Simulation summary

When Y₄In₂O (space group I4/mmm) is calculated with r2SCAN (remark: only rough, in a semimetal), the ratio of the second-greatest to the greatest of the three principal plasma energies is 0.92.

When Zn₃BeTe₄ (space group P4̄3m) is calculated with a calculation of effective masses (r2SCAN on HSE06's structure, without spin-orbit coupling), the distance from the electrons' edge to the other spin's is 0.00 eV, the electrons' distance to the next band at their edge is 0.00 eV, the holes' least distance to the next band, among the states near their edge is 0.00 eV, the hole mass in the lightest direction is 0.54 mₑ, the hole mass in the heaviest direction is 0.54 mₑ and the distance from the holes' edge to the other spin's is 0.00 eV.

When Ti₃SiN₂ (space group P6₃/mmc) is calculated with r2SCAN, the ratio of the second-greatest to the greatest of the three principal plasma energies is 1, the share of sunlight that a flat surface absorbs is 35 %, the transmittance of daylight through a film 10 nm thick is 24 %, the plasmonic quality −ε1/ε2 at 633 nm is 0.61, the reflectance at 633 nm is 68 % and the contrast of the reflectance between polarisations at 633 nm is 0 points.

We ran r2SCAN+rVV10 on the (110) face of ordered MgTe₀.₇₅Se₀.₂₅ (space group P4̄3m) (remark: perhaps lowered by a distortion) and found that its surface energy is 0.63 J/m².

When the (100) face of Li₂AgIn (space group F4̄3m) is calculated with r2SCAN, the surface energy is 0.84 J/m².

We ran PBEsol on CuHg2AlS4 (space group I-4) (temperature: 300) and found that its lattice thermal conductivity in its best direction at 300 K by the Boltzmann equation in PBEsol is 1.24 W/(m K), its mean lattice thermal conductivity with one isotope of each element at 300 K by the Boltzmann equation in PBEsol is 1.22 W/(m K), its share of the heat-carrying phonons' scattering that is by four-phonon collisions at 300 K by the Boltzmann equation in PBEsol is 34.5 %, its free path beyond which half of the heat is carried at 300 K by the Boltzmann equation in PBEsol is 57.4 nm, its lattice thermal conductivity along a at 300 K by the Boltzmann equation in PBEsol is 1.24 W/(m K) and its lattice thermal conductivity along b at 300 K by the Boltzmann equation in PBEsol is 1.24 W/(m K).

We ran Boltzmann equation in the hybrid HSE06+D3, with In's mass set to 54.9 on InSiS₃ (space group P3̄1m) (temperature: 300, mass of: In, mass: 54.9) (remark: relaxed again to a c axis 7% shorter than its try's) and found that its share of the lattice thermal conductivity that is tunnelling between modes at 300 K by the Boltzmann equation in HSE06, with one element's mass changed is 2.94 %, its share of the heat-carrying phonons' scattering that is by four-phonon collisions at 300 K by the Boltzmann equation in HSE06, with one element's mass changed is 5.4 %, its free path beyond which half of the heat is carried at 300 K by the Boltzmann equation in HSE06, with one element's mass changed is 57.2 nm, its lattice thermal conductivity along a at 300 K by the Boltzmann equation in HSE06, with one element's mass changed is 9.37 W/(m K), its lattice thermal conductivity along b at 300 K by the Boltzmann equation in HSE06, with one element's mass changed is 9.37 W/(m K) and its lattice thermal conductivity along c at 300 K by the Boltzmann equation in HSE06, with one element's mass changed is 3.05 W/(m K).

When LaYIn₆ (space group P4/mmm) is calculated with r2SCAN, the energy of formation is -0.56 eV per atom.

We ran r2SCAN on YSc4O (space group Cmcm) and found that its London penetration depth without defects in r2SCAN, with any correction for spin-orbit coupling is 105 nm, its coherence length without defects in r2SCAN, with any correction for spin-orbit coupling is 331 nm, its product of λ and the phonons' mean square energy in r2SCAN, with any correction for spin-orbit coupling is 180 meV² and its logarithmic mean energy of the phonons that couple is 15.7 meV.

We ran r2SCAN on the (310) face of La₅AlTe₄ (space group I4/m) and found that its surface energy is 0.51 J/m².

We ran Boltzmann equation in r2SCAN on Mg₂ZnS₃ (space group Cmc2₁) (temperature: 300) and found that its mean lattice thermal conductivity at 300 K by the Boltzmann equation in r2SCAN is 14.23 W/(m K), its lattice thermal conductivity in r2SCAN at 300 K in the worst direction is 13.1 W/(m K), its ratio of the best direction's lattice thermal conductivity to the worst's at 300 K by the Boltzmann equation in r2SCAN is 1.21, its mean width of the phonons, as a share of their frequency, at 300 K by the Boltzmann equation in r2SCAN is 0.87 % and its share of the lattice thermal conductivity that is tunnelling between modes at 300 K by the Boltzmann equation in r2SCAN is 1.18 %.

When cadmium diarsenide (space group I4₁22) is calculated with r2SCAN+D4, the net moment is 0.00 μB per atom.

When Sr₃Ag₂ (space group R3̄) is calculated with phonons alone in r2SCAN, at 300 K, the mean free path of electrons at 300 K in r2SCAN, with any correction for spin-orbit coupling is 7.8 nm and the phonon-limited resistivity at 300 K is 41.70 μΩ cm.

We ran r2SCAN on Sc₃Ga₅O₁₂ (space group Ia3̄d) and found that its volume is 10.7 Å³ per atom.

When titanium diselenide (space group P6̄m2) is calculated with Meep, on r2SCAN+rVV10, the wire-grid extinction ratio at 365 nm is 35.8 dB and the wire-grid transmittance at 365 nm is 60 %.

We ran Meep, on r2SCAN+U with the gap of HSE06 on Zn2V3O8 (space group P63mc) and found that its wire-grid extinction ratio at 365 nm is 3.5 dB and its wire-grid transmittance at 365 nm is 87 %.

When monoclinic CuMnO₂ is calculated with HSE06, on the structure from r2SCAN, of the electrons alone, at long wavelengths, the birefringence is 0.488 and the refractive index is 2.405.

We ran r2SCAN on the (101̄1) face of MgFe₆Ge₆ (space group P6/mmm) and found that its surface energy is 1.37 J/m².

When zinc blende beryllium selenide (space group F4̄3m) is calculated with r2SCAN, the lattice thermal conductivity along a at 300 K by the Boltzmann equation in r2SCAN is 100.14 W/(m K), the lattice thermal conductivity along b at 300 K by the Boltzmann equation in r2SCAN is 100.14 W/(m K), the lattice thermal conductivity along c at 300 K by the Boltzmann equation in r2SCAN is 100.14 W/(m K), the free path beyond which half of the heat is carried at 300 K by the Boltzmann equation in r2SCAN is 124.2 nm, the mean lattice thermal conductivity with one isotope of each element at 300 K by the Boltzmann equation in r2SCAN is 239.89 W/(m K) and the share of the heat-carrying phonons' scattering that is by four-phonon collisions at 300 K by the Boltzmann equation in r2SCAN is 8.0 %.

We ran Boltzmann equation in r2SCAN on Al3AsSe3 (space group Cm) and found that its share of the lattice thermal conductivity that is tunnelling between modes at 300 K by the Boltzmann equation in r2SCAN is 0.45 %, its ratio of the best direction's lattice thermal conductivity to the worst's at 300 K by the Boltzmann equation in r2SCAN is 2.30, its lattice thermal conductivity in its worst direction at 300 K by the Boltzmann equation in r2SCAN is 7.49 W/(m K), its mean width of the phonons, as a share of their frequency, at 300 K by the Boltzmann equation in r2SCAN is 0.68 %, its mean lattice thermal conductivity at 300 K by the Boltzmann equation in r2SCAN is 11.47 W/(m K) and its mean lattice thermal conductivity in r2SCAN at 300 K in grains of 20 nm is 3.19 W/(m K).

We ran r2SCAN, without spin-orbit coupling, over all directions on Ga₂GeTe (space group I4̄2d) and found that its mean electron mass is 0.05 electron masses.

We ran full matrix elements in PBEsol, on HSE06's bands on CaGeF₆ (space group Fm3̄m) and found that its hole mobility from full matrix elements is 0.5 cm²/(V s).

We ran r2SCAN+rVV10 on AgZn₂InTe₄ (space group I4̄) and found that its density is 5.84 g/cm³, its energy above competing phases is 7 meV/atom and its cohesive energy is 2.80 eV/atom.

We ran r2SCAN with independent particles and PBE0's gap on pyrochlore yttrium hafnate (gap: own, wavelength: 589, thickness: 500) and found that its spread of the onset of absorption between polarisations is 0.00 eV, its absorption coefficient at 589 nm is 0.00 per μm, its limiting solar efficiency of a film 500 nm thick is 0.0 %, its electronic permittivity by independent particles is 3.76 and its Abbe number is 54.7.

We ran an optimally tuned hybrid (PBE-based) on LiBeAs (space group P4/nmm) and found that its tuned share of exact exchange at short range is 26.8 % and its spread of the Wannier function that it's tuned on is 3.17 Å².

When AgCuHgSiS4 (space group I-4) is calculated with r2SCAN, the volume is 20.7 Å³ per atom.

Experimentally, Dy2O3 (Ia-3) has a formation enthalpy of -446.8 kcal/mol (298 K). When monoclinic dysprosia (space group C2/m) is calculated with r2SCAN0, the energy of formation is -3.92 eV per atom.

We ran r2SCAN on the (101̄) face of Sc₆CN₂ (space group C2/m) and found that its work function is 3.39 eV.

We ran r2SCAN linear response, Monte Carlo on antiperovskite Co₃ZnN (transition: Curie) and found that its Curie temperature by linear response is 499 K.

We ran r2SCAN+rVV10 on the (311) face of thallium dodecahydro-closo-dodecaborate (space group Fm3̄) and found that its surface energy is 0.19 J/m².

When FeIrBr₆ (space group C2) (temperature: 300) is calculated with Boltzmann equation in r2SCAN+U+rVV10 (remark: without scattering by spins), the mean lattice thermal conductivity at 300 K by the Boltzmann equation in r2SCAN+U is 2.88 W/(m K), the lattice thermal conductivity in its worst direction at 300 K by the Boltzmann equation in r2SCAN+U is 0.83 W/(m K) and the ratio of the lattice thermal conductivity in r2SCAN+U with dispersion forces at 300 K in the best direction to that in the worst is 4.78.

We ran r2SCAN on ScCoGa3 (space group Pm-3m) and found that its density is 6.91 g/cm³, its energy above competing phases is 19 meV/atom, its cohesive energy is 3.93 eV/atom and its states at Fermi level is 0.37 per eV per atom.